Computed values

Task: estimate the r²SCAN ΔSCF on r²SCAN+rVV10 geometries result for a Cl atom (in ClMoO2; bonded to Mo) of the adsorbed product of the step MoO2Cl2 → MoO2Cl* + Cl* on clean (110) surface of tungsten (coverage = 0.88/nm2) (remark: its lab check passed, but had no case like this; the product may have lower forms).
Answer: Cl 2p3/2 core-level binding energy relative to E$_{F}$ (calibrated against one experimental peak) 197.94 eV

Task: estimate the HSE06 ΔSCF on r²SCAN+rVV10 geometries result for a Cl atom (bonded to Hf of the surface) of reacted HCl (split into Cl (on Hf) and H (on O)) on bare, unpassivated ($\bar{1}$11) surface of the monoclinic polymorph of HfO$_{2}$ (coverage = 0.76/nm2) (remark: its lab check passed, but had no case like this; other products may be lower).
Answer: Cl 2p3/2 XPS peak position on a binding-energy scale zeroed at the adsorbate-free surface's vacuum level and calibrated with one measured line 203.40 eV

Task: estimate the r²SCAN ΔSCF on r²SCAN+rVV10 geometries result for a Cl atom (in ClMoO2; bonded to Mo, and to Zn of the surface) of the adsorbed product of the step MoO2Cl2 → MoO2Cl* + Cl* on clean wurtzite ZnO(10$\bar{1}$0) (coverage = 0.75/nm2) (remark: its lab check passed, but had no case like this; the product may have lower forms).
Answer: Cl 2p3/2 XPS peak position on a binding-energy scale zeroed at the adsorbate-free surface's vacuum level and calibrated with one measured line 204.31 eV

Q: What does PBEsol ΔSCF on r²SCAN+rVV10 geometries give for a Cl atom (bonded to Ti, and to 3 Mo of the surface; one of 2 alike) of intact adsorbed TiCl4 on bare Mo(110) (coverage 0.89 per nm²) (remark: its lab check passed, but had no case like this; partly dissociated, with a bond stretched by over 18%; at best metastable, as a reacted form is lower)?
A: The Cl 2p3/2 core-level binding energy relative to E$_{F}$ (calibrated against one experimental peak) is 199.62 eV.

Task: estimate the PBEsol ΔSCF on r²SCAN+rVV10 geometries result for a Cl atom (in Cl2HSi; bonded to Si, and to Zr of the surface) of reacted SiHCl3 (split into Cl2HSi (on O and Zr) and Cl (on Zr)) on monoclinic ZrO$_{2}$($\bar{1}$11) hydroxylated to 4.5 bridged OH groups/nm² (coverage = 0.75/nm2) (remark: its lab check passed, but had no case like this; other products may be lower).
Answer: Cl 2p3/2 XPS peak position on a binding-energy scale zeroed at the adsorbate-free surface's vacuum level and calibrated with one measured line 203.83 eV

Q: What does PBEsol ΔSCF on r²SCAN+rVV10 geometries give for a Cl atom (bonded to Si; one of 2 alike) of gaseous silicon dichloride (SiCl2) (in the isolated-molecule limit)?
A: The vacuum-referenced Cl 2p3/2 core-level binding energy calibrated against one experimental peak is 206.15 eV and the Cl 2p3/2 BE shift (reference: Cl attached to H in HCl vapor) is -1.24 eV.

Q: What does PBEsol ΔSCF on r²SCAN+rVV10 geometries give for a Cl atom (bonded to Si, and to Ti of the surface; one of 4 alike) of intact adsorbed SiCl4 on bare, unpassivated (100) TiN (coverage = 0.86/nm2) (remark: its lab check passed, but had no case like this; at best metastable, as a reacted form is lower)?
A: The Cl 2p3/2 core-level binding energy relative to E$_{F}$ (calibrated against one experimental peak) is 199.55 eV.

Task: estimate the PBEsol ΔSCF on r²SCAN+rVV10 geometries result for a Cl atom (in Cl4Si2; bonded to Si; one of 2 alike) of reacted Si2Cl6 (split into Cl4Si2 (on Ni and Si) and 2 × Cl (on Si)) on clean (010)-oriented NiSi surface (Pnma convention, b shorter than a and c) (coverage = 0.89/nm2) (remark: its lab check passed, but had no case like this; the thin slab distorts; the surface is metastable, as it has a lower form; other products may be lower).
Answer: Cl 2p3/2 core-level binding energy relative to E$_{F}$ (calibrated against one experimental peak) 198.92 eV

Task: estimate the PBEsol ΔSCF on r²SCAN+rVV10 geometries result for a Cl atom (bonded to Al and 2 Ru of the surface; one of 2 alike) of reacted SnCl4 (split into Cl2Sn (on Ru) and 2 × Cl (on Al and Ru)) on bare, unpassivated (110) RuAl (coverage = 1.00/nm2) (remark: its lab check passed, but had no case like this; other products may be lower).
Answer: Cl 2p3/2 core-level binding energy relative to E$_{F}$ (calibrated against one experimental peak) 198.97 eV

Task: estimate the PBEsol ΔSCF on r²SCAN+rVV10 geometries result for a Cl atom (bonded to Ti of the surface) of reacted MoO2Cl2 (split into ClMoO2 (on Si and Ti) and Cl (on Ti)) on bare TiSi$_{2}$ (001) substrate (C54 phase) (coverage = 0.64/nm2) (remark: its lab check passed, but had no case like this; the thin slab distorts; the surface is metastable, as it has a lower form; other products may be lower).
Answer: Cl 2p3/2 core-level binding energy relative to E$_{F}$ (calibrated against one experimental peak) 198.13 eV

Q: What does PBEsol ΔSCF on r²SCAN+rVV10 geometries give for a Cl atom (bonded to Al, and to Si of the surface; one of 2 alike) of intact adsorbed AlMeCl2 on bare Si(100), with buckled dimers (p(2×2)) (coverage 0.85 per nm²) (remark: its lab check passed, but had no case like this; at best metastable, as a reacted form is lower)?
A: The Cl 2p3/2 XPS peak position on a binding-energy scale zeroed at the adsorbate-free surface's vacuum level and calibrated with one measured line is 204.75 eV.

Q: What does HSE06 ΔSCF on r²SCAN+rVV10 geometries give for a Cl atom (in Cl2Hf; bonded to Hf; one of 2 alike) of the adsorbed product of the step N-H* + N-HfCl3* → (N)2HfCl2* + HCl (earlier: HfCl4 binds at N-H and loses Cl as HCl) on β-Si3N4(0001) with 6.0 NH2 and 6.0 NH per nm² (coverage 0.67 per nm²) (remark: its lab check passed, but had no case like this; the product may have lower forms)?
A: The Cl 2p3/2 XPS peak position on a binding-energy scale zeroed at the adsorbate-free surface's vacuum level and calibrated with one measured line is 202.16 eV.

Q: What does r²SCAN ΔSCF on r²SCAN+rVV10 geometries give for a Cl atom (bonded to Sn; 4.5 Å above the adsorbate-free surface's top heavy atom) of intact adsorbed SnCl4 on α-cristobalite SiO$_{2}$(101) surface with 4.9 single silanol groups per nm² (coverage = 0.61/nm2) (remark: its lab check passed, but had no case like this)?
A: The Cl 2p3/2 XPS peak position on a binding-energy scale zeroed at the adsorbate-free surface's vacuum level and calibrated with one measured line is 204.71 eV.

Task: estimate the r²SCAN ΔSCF on r²SCAN+rVV10 geometries result for a Cl atom (in Cl3W; bonded to W) of the adsorbed product of the step WCl4* → WCl3* + Cl* (earlier: WCl5 dissociates at its bond to Cl) on clean (0001) surface of ruthenium (coverage = 0.99/nm2) (remark: its lab check passed, but had no case like this; the product may have lower forms).
Answer: Cl 2p3/2 core-level binding energy relative to E$_{F}$ (calibrated against one experimental peak) 197.89 eV

Q: What does r²SCAN ΔSCF on r²SCAN+rVV10 geometries give for a Cl atom (bonded to Al and 2 Ni of the surface) of reacted PCl3 (split into P (on Al and Ni) and 3 × Cl (on Al and Ni)) on bare, unpassivated (110) NiAl (coverage = 1.08/nm2) (remark: its lab check passed, but had no case like this; other products may be lower)?
A: The Cl 2p3/2 core-level binding energy relative to E$_{F}$ (calibrated against one experimental peak) is 198.94 eV.

Task: estimate the HSE06 ΔSCF on r²SCAN+rVV10 geometries result for a Cl atom (bonded to Sn; Cl-Sn 2.34 Å; one of 2 alike) of intact adsorbed SnCl4 on amorphous Al2O3 with 7.2 OH per nm² (coverage 0.90 per nm²) (remark: its lab check passed, but had no case like this; one small patch, and a learned potential made the glass; the surface is metastable, as it has a lower form).
Answer: Cl 2p3/2 XPS peak position on a binding-energy scale zeroed at the adsorbate-free surface's vacuum level and calibrated with one measured line 203.44 eV

Q: What does r²SCAN ΔSCF on r²SCAN+rVV10 geometries give for a Cl atom (bonded to Zn, and to Zn of the surface) of intact adsorbed ZnCl2 on InGaZnO$_{4}$ (amorphous, bare surface) (coverage = 0.86/nm2) (remark: its lab check passed, but had no case like this; one small patch, and a learned potential made the glass)?
A: The Cl 2p3/2 XPS peak position on a binding-energy scale zeroed at the adsorbate-free surface's vacuum level and calibrated with one measured line is 205.11 eV.

Q: What does RPBE ΔSCF on r²SCAN+rVV10 geometries give for a Cl atom (bonded to 3 Rh of the surface) of reacted BCl3 (split into BCl2 (on Rh) and Cl (on Rh)) on bare Rh(111) (coverage 1.01 per nm²) (remark: its lab check passed, but had no case like this; other products may be lower)?
A: The Cl 2p3/2 core-level binding energy relative to E$_{F}$ (calibrated against one experimental peak) is 198.71 eV.

Q: What does RPBE ΔSCF on r²SCAN+rVV10 geometries give for a Cl atom (in Cl3MoO; bonded to Mo, and to Co of the surface; one of 2 alike) of the adsorbed product of the step MoOCl4 → MoOCl3* + Cl* on clean (0001) surface of cobalt (coverage = 1.19/nm2) (remark: its lab check passed, but had no case like this; the product may have lower forms)?
A: The Cl 2p3/2 core-level binding energy relative to E$_{F}$ (calibrated against one experimental peak) is 198.53 eV.

Task: estimate the HSE06 ΔSCF on r²SCAN+rVV10 geometries result for a Cl atom (in Cl3Hf; bonded to Hf, and to Ga of the surface; one of 2 alike) of the adsorbed product of the step HfCl4 → HfCl3* + Cl* on adsorbate-free β-Ga$_{2}$O$_{3}$(010) (coverage = 0.73/nm2) (remark: its lab check passed, but had no case like this; the surface is metastable, as it has a lower form; the product may have lower forms).
Answer: Cl 2p3/2 XPS peak position on a binding-energy scale zeroed at the adsorbate-free surface's vacuum level and calibrated with one measured line 205.36 eV

Task: estimate the HSE06 ΔSCF on r²SCAN+rVV10 geometries result for a Cl atom (bonded to Si of the surface) of reacted SiMe3Cl (split into C3H9Si (on Ge) and Cl (on Si)) on Si$_{0.5}$Ge$_{0.5}$(100)-p(2×2) (clean, asymmetric-dimer model) (coverage = 0.82/nm2) (remark: its lab check passed, but had no case like this; one random arrangement of the alloy; other products may be lower).
Answer: Cl 2p3/2 XPS peak position on a binding-energy scale zeroed at the adsorbate-free surface's vacuum level and calibrated with one measured line 203.83 eV

Task: estimate the r²SCAN ΔSCF on r²SCAN+rVV10 geometries result for a Cl atom (bonded to Ir of the surface) of reacted Si2Cl6 (split into Cl2Si (on Ir and O), Cl3OSi (with O from the slab, on Ir) and Cl (on Ir)) on Ir(111)-(2×2)-O (θ = 1/4, fcc sites) (coverage = 0.98/nm2) (remark: its lab check passed, but had no case like this; other products may be lower).
Answer: Cl 2p3/2 core-level binding energy relative to E$_{F}$ (calibrated against one experimental peak) 196.94 eV

Q: What does HSE06 ΔSCF on r²SCAN+rVV10 geometries give for a Cl atom (in Cl3Hf; bonded to Hf, and to Ti of the surface; one of 2 alike) of the adsorbed product of the step HfCl4 → HfCl3* + Cl* on bare (110)-oriented surface of rutile-structured TiO$_{2}$ (coverage = 0.87/nm2) (remark: its lab check passed, but had no case like this; the product may have lower forms)?
A: The Cl 2p3/2 XPS peak position on a binding-energy scale zeroed at the adsorbate-free surface's vacuum level and calibrated with one measured line is 204.44 eV.

Q: What does RPBE ΔSCF on r²SCAN+rVV10 geometries give for a Cl atom (bonded to Mo, and to Cu of the surface; one of 2 alike) of intact adsorbed MoOCl4 on clean (111) surface of copper (coverage = 1.14/nm2) (remark: its lab check passed, but had no case like this; at best metastable, as a reacted form is lower)?
A: The Cl 2p3/2 core-level binding energy relative to E$_{F}$ (calibrated against one experimental peak) is 198.58 eV.